Calculated properties

reduced-density amorphous InGaZnO4 (ρ = 5.24 g cm⁻³), Zn atom (bonded to 3 O at 1.84 to 1.95 Å), undefected host, quenched structure no. 5 by DFT-r2SCAN (remark: such values missed their lab check; a learned potential made the glass) => C_Q(⁶⁷Zn) 51.5 MHz, quadrupolar asymmetry 0.57
gas-phase dissociative ionization e⁻ + TiPhCl3 → TiCl3⁺ + Ph + 2 e⁻ by ωB97M-V//ωB97X-D3(BJ) (remark: not checked against measurements) => thermochemical threshold at 0 K 11.67 eV
oxygen vacancy (V_O) close to the interface between amorphous HfO2 and amorphous InGaZn4O7, 2.7 Å into the amorphous InGaZn4O7 from interface 1, total charge 0, reaction: the O vacancy + H2 → 2 H on its cations by r2SCAN+rVV10 (remark: one path at one site in one model; may include a change elsewhere in the stack; not checked against measurements) => energy change from the isolated neutral site and gaseous H2 to the final state 0.57 eV
*CNH2 → *CNH + *H on the N/Ti-terminated TiN(100) facet by RPBE//rev-vdW-DF2 => barrier height from the adsorbed reactant to the transition state 1.02 eV